crystal & system & functional & remark & quadrupole coupling C_Q of ¹⁷O [MHz] \\
\hline
InGaZnO4 in a low-density amorphous state at 5.24 g/cm³ & O atom (bonded to 2 Ga and 1 Zn; 2.65 Å from the defect) at interstitial H (charge -1; as a hydroxyl; nearest metals Zn at 2.5 Å, Ga at 2.5 Å, In at 2.6 Å, In at 2.7 Å and Zn at 3.0 Å) & LAK on r2SCAN geometries & such values missed their lab check; a learned potential made the glass; metals trap two of the electrons, and in HSE06 such forms are almost never as stable as charge +1; includes a lasting rearrangement of the glass & 5.26 \\